OH-terminated monoclinic HfO2(-111) (2.3 terminal and 2.3 bridging OH nm⁻²), reaction OH* + BuSH → SBu* + H2O (BuSH = butanethiol), in-plane cell area 1.31 nm², pressure of the gas 10 Pa | transition-state theory on rev-vdW-DF2//r2SCAN+rVV10 (remark: this method missed its lab check on sticking probabilities; a lower path may exist; with estimated vibrations) | log10 of the net turnover frequency in s⁻¹ at 150 °C, neglecting competing reactions: 1.5 | log10 of the net turnover frequency in s⁻¹ at 250 °C, neglecting competing reactions: 1.6 | log10 of the net turnover frequency in s⁻¹ at 350 °C, neglecting competing reactions: 1.7 | log10 of the net turnover frequency in s⁻¹ at 450 °C, neglecting competing reactions: 1.7
clean (100)-oriented TiN surface, reaction C2F3O2* → CF3* + CO2 at a full inhibitor layer of CF3COOH (bound by CF3COOH → C2O2F3* + ½ H2; 5.6 per nm²), in-plane cell area 1.78 nm² | transition-state theory on r2SCAN+rVV10 (remark: this method missed its lab check on layers' densities and losses; with estimated vibrations) | k_B T² d ln k_des/dT for the gaseous product at 250 °C: 0.53 eV | log10 A (s⁻¹) for desorption of the gaseous product at 250 °C: 16.2 | log10 k in s⁻¹ for the product desorption step at 250 °C: 11.1
clean Pt(111) surface, reaction C4H7O* → C4H6O + H* at a full inhibitor layer of butanal (bound by butanal → C4H7O* + ½ H2; 5.4 per nm²), in-plane cell area 1.67 nm² | transition-state theory on optB88-vdW//r2SCAN+rVV10 (remark: r2SCAN+rVV10 missed its lab check on layers' densities and losses; other bonds change too; the reference surface relaxed to a lower form) | k_B T² d ln k_des/dT for the gaseous product at 250 °C: 1.51 eV | log10 k in s⁻¹ for the product desorption step at 250 °C: 5.1
bare TaN(100) (cubic, distorted), reaction Mo(cht)(CO)3 → C10H7MoO3* + H* (by C-H scission, on the surface's metal atoms; Mo(cht)(CO)3 = tricarbonyl(cycloheptatriene)molybdenum), in-plane cell area 1.54 nm², pressure of the gas 10 Pa | transition-state theory on optB88-vdW//r2SCAN+rVV10 (remark: r2SCAN+rVV10 missed its lab check on sticking probabilities; a structure isn't fully relaxed; its electronic state is in doubt; the ideal slab's distortion is peculiar to this cell) | log10(k_rev/s⁻¹) at 250 °C: 3.6 | log10 of the reactive sticking probability at 250 °C: 0.0